Calculated properties

Task: estimate the r²SCAN result for amorphous InGaZnO4 (quenching rate = 3 K/ps) with one O atom replaced by Cl (charge +1, as a chloride ion, with Cl bonded to Ga at 2.30 Å, In at 2.49 Å, In at 2.63 Å) (remark: a learned potential made the glass).
Answer: highest local vibrational mode frequency of the defect (harmonic, frozen host) 292 1/cm and net atomic charge of that Cl from Bader analysis -0.61 e

Task: estimate the PBE0-D3(BJ)//ωB97X-D3(BJ) result for the gas-phase oxidative addition WCp2 + H2 → WH2Cp2 (remark: the same calculation in ωB97M-V missed its lab check on activation energies; strong spin-orbit coupling is left out).
Answer: ΔH‡ (298 K, triplet path, vs. separated reactants) 63.0 kJ mol⁻¹